Simulation summary

hexagonal CaYPt4Sn2 [P-6m2]
functional: PET-MAD-S 1.6 (machine-learned potential)
bulk modulus: 104 GPa

tetragonal Zr4Ag4Si5Ge3 [I-42m]
functional: PET-OMAD-S (machine-learned potential)
bulk modulus: 120 GPa

orthorhombic TiCu3Ag5 [Imm2]
functional: EAM (force field)
bulk modulus: 120 GPa

rhombohedral Au3CuSn3 [R-3]
functional: DFT (r2SCAN)
bulk modulus: 63 GPa

tetragonal HfZr2AuN [P4/mmm]
functional: DFT-PBEsol
bulk modulus: 178 GPa

orthorhombic YScInN3 [Pmmn]
functional: DFT-PBEsol
bulk modulus: 183 GPa

triclinic In2SiO5 [P-1]
functional: SevenNet-0 (machine-learned potential)
bulk modulus: 116 GPa

monoclinic Cd2Hg2MgZn5Se10 [Pm]
functional: PET-OMAD-S (machine-learned potential)
bulk modulus: 55 GPa

orthorhombic BaAuSn [Imm2]
functional: DFT-PBEsol
bulk modulus: 50 GPa

tetragonal Ca4InSnGe4 [P4/m]
functional: SevenNet-l3i5 (machine-learned potential)
bulk modulus: 44 GPa

Sc2TiSnN [P4/mmm]
functional: DFT-PBEsol
bulk modulus: 130 GPa

rhombohedral RhAl3S6 [R-3]
functional: DFT-PBEsol
bulk modulus: 83 GPa

tetragonal IrPtNi2Al4 [I4mm]
functional: DFT-PBEsol
bulk modulus: 194 GPa

Ca4BiAsO [Cmcm]
functional: SevenNet-l3i5+D3(BJ) (machine-learned potential)
bulk modulus: 52 GPa

tetragonal Zr6In4AlGa [I4/mmm]
functional: PET-OMAD-S (machine-learned potential)
bulk modulus: 102 GPa

Hf6CoPd2 [Amm2]
functional: PET-OMat-S (machine-learned potential)
bulk modulus: 124 GPa